DFT results

Q: What does DFT (LDA) give for a sheet of CaS2O6 [R3] (1 layer)?
A: The cleavage energy is 0.1 J/m².

Q: What does DFT-r2SCAN give for a neutral Zr vacancy (15-fold site) in Zr3IrN [Cmcm] (30-atom cell)?
A: The density of states within about 0.4 eV of the Fermi level is 0.606 states/eV per atom.

Task: estimate the MACE-MPA-0+D3(BJ) (machine-learned potential) result for Br<sub>i</sub><sup>0</sup> in orthorhombic TaCl<sub>3</sub>Br [Immm] (pure-element reservoirs, 30-atom supercell).
Answer: formation energy 0.4 eV

Q: What does DFT-HSE06 give for cubic AlCuIrHf (110) [F-43m] (11.0-Å-thick slab)?
A: The calculated band gap is 0.0 eV.